First-principles data

[r²SCAN ΔSCF on r²SCAN+rVV10 geometries] HfO2 (amorphous, 6.7 surface F per nm²), surface Hf atom (bonded to 5 O and F, and to Cl of the adsorbate; 3.4 Å below the adsorbate-free surface's top heavy atom) beside intact adsorbed ZrCl4, coverage 0.84 per nm² (remark: its lab check passed, but had no case like this; one small patch, and a learned potential made the glass; the surface is metastable, as it has a lower form; its calibration, in a metal, may not carry over; a bond of the surface opens; less sure for a transition metal in a compound): binding energy Eb of the hafnium 4f7/2 level with respect to the vacuum level of the surface without adsorbates (calibrated to one measured line) = 22.48 eV